DFT results

When hexagonal AsMn3Ni3P2 (space group P-6, No. 174) is calculated with DFT (PBE) (remark: not the ground state), the a-axis length is 5.961 angstrom and the c-axis lattice parameter is 3.491 angstrom.

We ran PBEsol+U on the monoclinic Cu2InO4Sc (010) surface (space group C2/m, No. 12) (8.1 Å film) and found that its calculated band gap E_g is 0.98 eV.